Simulation summary

Within HSE06+D3(BJ), a neutral Se vacancy (site 3 of 3) in Nb2SSe3 (P-6m2) (36-atom cell) is found to have an electronic density of states near the Fermi level (within about 0.4 eV) of 0.572 states/eV per atom.
V3Mo (Fm-3m) was studied in r2SCAN meta-GGA, where its electronic density of states near the Fermi level (within about 0.4 eV) equals 1.366 states/eV per atom.
A neutral Ta interstitial in Hf2Ta2SSe7 (P3m1) (36-atom cell) was studied in rVV10, where its electronic density of states near the Fermi level (within about 0.4 eV) equals 0.509 states/eV per atom.
TaW5 (C2/m) was studied in HSE06 hybrid DFT, where its electronic density of states near the Fermi level (within about 0.4 eV) equals 0.319 states/eV per atom.
MgZrRuRh (P4mm) was studied in r2SCAN meta-GGA, where its electronic density of states near the Fermi level (within about 0.4 eV) equals 0.438 states/eV per atom.
Within DFT (PBEsol), neutral Te on the Y site (TeY) (next to 4 Bi and 2 Te) in Y5Bi4Te (I4/m) (30-atom supercell) (remark: doubtful) is found to have an electronic density of states near the Fermi level (within about 0.4 eV) of 0.309 states/eV per atom.
Ru3Mo3Ni2 (P4mm) was studied in r2SCAN meta-GGA, where its electronic density of states near the Fermi level (within about 0.4 eV) equals 0.804 states/eV per atom.
Within DFT-LDA, AuAgIn (I4mm) is found to have an electronic density of states near the Fermi level (within about 0.4 eV) of 0.286 states/eV per atom.
Within DFT-LDA, Ti4MoC5 (R-3m) is found to have an electronic density of states near the Fermi level (within about 0.4 eV) of 0.281 states/eV per atom.
Fe2IrCo5 (I4/mmm) was studied in r2SCAN meta-GGA, where its electronic density of states near the Fermi level (within about 0.4 eV) equals 0.676 states/eV per atom, its spin polarization near the Fermi level equals -62.77 % and its maximum spin magnetic moment on a single atom equals 3.007 μB.
Ti4RhAl3 (P1) was studied in DFT (PBEsol), where its electronic density of states near the Fermi level (within about 0.4 eV) equals 0.900 states/eV per atom.
A neutral Mg interstitial in Mg3Y3Au2Al (P-62m) (27-atom cell) was studied in vdW-DF3-opt2, where its electronic density of states near the Fermi level (within about 0.4 eV) equals 0.557 states/eV per atom.
A Zn-on-Al substitution (ZnAl) (10-fold site) in LaMn4Al8 (C2/m) (1 of 16 replaced) was studied in BEEF-vdW (remark: not the ground state), where its electronic density of states near the Fermi level (within about 0.4 eV) equals 0.678 states/eV per atom, its spin polarization near the Fermi level equals -32.08 %, its net spin magnetic moment per cell equals 19.92 μB and its maximum spin magnetic moment on a single atom equals 2.603 μB.
Sc5GeSe2S3 (C2/m) was studied in HSE06 hybrid DFT, where its electronic density of states near the Fermi level (within about 0.4 eV) equals 0.188 states/eV per atom and its enthalpy of mixing ΔH_mix from the C2/m end members Sc5GeSe5 and Sc5GeS5 equals 12.51 meV atom⁻¹.
Nb3As2P (Imm2) was studied in BEEF-vdW, where its electronic density of states near the Fermi level (within about 0.4 eV) equals 0.288 states/eV per atom.
Within DFT (PBEsol), Sb substituting for Ge (next to 2 Ni and 1 Pt) in Zr2PtNiGe4 (Pm) (1 in 16) is found to have an electronic density of states near the Fermi level (within about 0.4 eV) of 0.517 states/eV per atom.
Neutral Mg on the Rh site (MgRh) (site 1 of 2) in MgRh2Ni (I-4m2) (32-atom supercell) was studied in DFT (PBEsol), where its electronic density of states near the Fermi level (within about 0.4 eV) equals 0.988 states/eV per atom.
Within DFT-LDA, a C-on-N substitution (CN) (next to 4 Ga) in Ga3AlN2P2 (R3m) (25% C substitution) is found to have an electronic density of states near the Fermi level (within about 0.4 eV) of 0.156 states/eV per atom.
A neutral vacant Al site (VAl) (site 1 of 3) in Ba2Ag3ZnAl4 (P-4m2) (30-atom supercell) was studied in r²SCAN+SOC, where its electronic density of states near the Fermi level (within about 0.4 eV) equals 0.565 states/eV per atom.
Within r2SCAN meta-GGA, a Be-on-Ge substitution (BeGe) in Mn3Ge (P63/mmc) (25% Be substitution) is found to have an electronic density of states near the Fermi level (within about 0.4 eV) of 0.706 states/eV per atom, a spin polarization near the Fermi level of -36.40 %, a net spin magnetic moment per cell of 40.84 μB and a maximum spin magnetic moment on a single atom of 3.554 μB.
Within r2SCAN meta-GGA, Hf4CrN5 (R-3m) is found to have an electronic density of states near the Fermi level (within about 0.4 eV) of 0.279 states/eV per atom, a spin polarization near the Fermi level of -9.56 % and a maximum spin magnetic moment on a single atom of 2.265 μB.
Within BLYP, a Nb-on-Zr substitution (NbZr) (14-fold site) in Zr6Ru5Pd (C2/m) (1 of 12 replaced) is found to have an electronic density of states near the Fermi level (within about 0.4 eV) of 0.625 states/eV per atom.
Within HSE06 hybrid DFT, MgIn4Ga4 (I4/mmm) is found to have an electronic density of states near the Fermi level (within about 0.4 eV) of 0.356 states/eV per atom.
Within SOGGA, Mg substituting for Mn (site 1 of 2) in WMn2 (P63/mmc) (1 in 24) is found to have an electronic density of states near the Fermi level (within about 0.4 eV) of 1.258 states/eV per atom.